Calculated properties

Task: estimate the r2SCAN ΔSCF on r2SCAN+rVV10 geometries result for a surface Cu atom (bonded to 9 Cu, and to N of the adsorbate; 0.2 Å above the adsorbate-free surface's top heavy atom; one of 3 alike) beside reacted Sn(NMe2)4 (split into C6H18N3Sn (on Cu) and C2H6N (on Cu)) on bare Cu(111) (coverage 0.67 per nm²) (remark: its lab check passed, but had no case like this; other products may be lower).
Answer: Cu 2p3/2 binding energy (referenced to the Fermi level, calibrated to one measured line) 932.46 eV, ΔE_B(Cu 2p3/2) relative to the substrate line -0.34 eV, initial-state term of ΔE_B(Cu 2p3/2) relative to the substrate line -0.22 eV and final-state relaxation term in BE(Cu 2p3/2) − BE(substrate Cu 2p3/2) -0.12 eV